LDA gives a rutile TiO2/GeO2 (101) superlattice (3:1 cation layers per repeat, no external stress) (remark: not checked against measurements) a total energy referenced to 0.75 rutile-phase TiO2 plus 0.25 rutile-phase GeO2 of 55.0 meV per formula unit.